formula	system	functional	remark	segregation energy from a substitutional site in bulk NiSi (negative if bound) [eV]
Si-site As substitution at the coincidence interface joining Pnma NiSi(010) to two-layer graphene	most compressed Si lattice site, one substitutional solute per 1.13 nm² of interface, 4:21 surface-cell coincidence, 12.6° rotation between lattices, graphene strain 2.4% / 1%	r²SCAN+rVV10	not checked against measurements; an idealized interface, with no sites tried inside the graphene	0.10